Simulation summary

ωB97M-V//ωB97X-D3(BJ) gives gaseous RhCp(chd) (name: (1,3-cyclohexadiene)(cyclopentadienyl)rhodium) (remark: the ion is at best metastable) a Rh 4d character of the excess-electron orbital in the rearranged anion of 56 %, a C 2p character of the excess-electron orbital in the rearranged anion of 33 %, a Rh 5s character of the excess-electron orbital in the rearranged anion of 7 % and an RMS radius of the excess-electron orbital in the rearranged anion of 1.9 Å.
ωB97M-V//ωB97X-D3(BJ) gives gaseous Rh(NH2)(OAc)2 (name: bis(acetato)(amido)rhodium) a Rh 4d character of the excess-electron orbital in the rearranged anion of 80 %, a Rh 5s character of the excess-electron orbital in the rearranged anion of 10 %, an O 2p character of the excess-electron orbital in the rearranged anion of 5 % and an RMS radius of the excess-electron orbital in the rearranged anion of 1.3 Å.